DFT results

With r2SCAN+rVV10, we obtain for a nickel substitutional on germanium in alpha-germanium(II) telluride (R3m) a closest nickel–tellurium distance, charge state 0 of 2.66 angstrom, a distance of the Ni atom from the lattice site, charge 0 of 0.04 angstrom, a closest nickel–germanium distance, charge state -2 of 2.40 angstrom and a distance of the Ni atom from the lattice site, charge -2 of 2.75 angstrom.
With r2SCAN+rVV10, we obtain for interstitial Ni in trigonal Te (P3121) a closest nickel–tellurium distance, charge state +1 of 2.53 angstrom.